Simulation summary

crystal  symmetry  case  method  remark  average nearest-neighbor outward relaxation at the defect site [angstrom]  max. displacement of host atoms [angstrom]
LaPt2Ag3  No. 191  neutral La monovacancy, 36-atom cell  DFT (r2SCAN)  -  0.132  0.132
CaNi2P2O8  No. 148  neutral Ca monovacancy, 52-atom cell  DFT (r2SCAN)  -  0.118  0.280
Ba2GaAl4Si3  No. 115  neutral Ga on the Al site (site 2 of 3), 30-atom cell  DFT (r2SCAN)  -  0.026  0.031
MgB2S4  No. 87  neutral Mg monovacancy, 56-atom cell  DFT (r2SCAN)  -  0.013  0.035
Hf2Ti2VN5  No. 166  neutral Hf on the Ti site, 40-atom cell  DFT (r2SCAN)  -  0.040  0.201
V6MnIn  Pm-3  neutral In-on-Mn antisite, 32-atom cell  DFT (r2SCAN)  -  0.154  0.167
Y3Pt2Ni  No. 11  neutral Y monovacancy (next to 2 Ni and 5 Pt), 24-atom cell  DFT (r2SCAN)  -  0.049  0.154
Rb2CuTaS4  No. 70  neutral Rb monovacancy, 32-atom cell  DFT (r2SCAN)  -  0.054  0.172
TiMnPd14  No. 123  neutral Pd monovacancy (site 2 of 5), 32-atom cell  DFT (r2SCAN)  -  -0.023  0.031
TaRuSi  No. 62  neutral Ru on the Ta site, 24-atom cell  DFT (r2SCAN)  -  -0.028  0.133
CaPt3P  No. 6  neutral Pt monovacancy (9-fold site), 30-atom cell  DFT (r2SCAN)  -  -0.017  0.117
Mn2FeCo5B4  No. 8  neutral Mn on the Co site (site 4 of 5), 36-atom cell  DFT (PBEsol)  -  -0.004  0.055
SrPb2SnTe4  No. 123  neutral Sn on the Te site (next to 2 Pb and 4 Sn), 32-atom cell  DFT (r2SCAN)  -  -0.090  0.135
Ga3AlP3Sb  Pmm2  neutral Ga vacancy (site 1 of 3), 32-atom cell  DFT (r2SCAN)  -  -0.255  0.425
W2TiSi2C5  R3m  neutral Ti-on-W antisite (site 2 of 2), 40-atom cell  DFT (r2SCAN)  -  0.054  0.071
GaAl5As3Sb3  No. 6  neutral Sb monovacancy (site 2 of 3), 24-atom cell  DFT (r2SCAN)  -  -0.211  0.692
HfNbTi2O8  No. 71  neutral Hf on the Ti site, 36-atom cell  DFT (r2SCAN)  -  0.065  0.089
Mn2RuC6N6  No. 162  neutral Ru on the Mn site, 30-atom cell  DFT (r2SCAN)  -  -0.151  0.214
Ag12Zn3Sn  No. 123  neutral Zn on the Ag site (site 5 of 5), 32-atom cell  DFT (r2SCAN)  -  -0.027  0.113
ScHf5Si4  No. 83  neutral Si monovacancy, 40-atom cell  DFT (r2SCAN)  -  0.005  0.043
ordered Hf0.5Ti0.5CoCuAl  No. 115  neutral Al monovacancy (8-fold site), 32-atom cell  DFT (r2SCAN)  -  -0.020  0.054
manganese disulfide  No. 6  neutral S monovacancy (site 4 of 4), 24-atom cell  rVV10  -  0.381  0.476
Cr2Ti2NbN5  I4mm  neutral Cr vacancy (site 2 of 2), 50-atom cell  DFT (r2SCAN)  not the ground state  0.120  0.143
In6AlP2As5  Cm  neutral Al-on-P antisite (next to 4 In), 42-atom cell  DFT (r2SCAN)  -  0.076  0.110